Computed values

CNbTi$_{3}$ (C2/m), interstitial boron / r2SCAN / binding energy of a single interstitial B atom: 0.51 eV / volume change on inserting one B atom: 9.4 Å³ / net spin moment change of the simulation cell after inserting one boron atom: 0.00 Bohr magnetons
B$_{2}$Pt$_{13}$ (P$\bar{1}$), boron self-interstitial / r2SCAN (remark: with the framework broken) / binding energy of a single interstitial B atom: 1.16 eV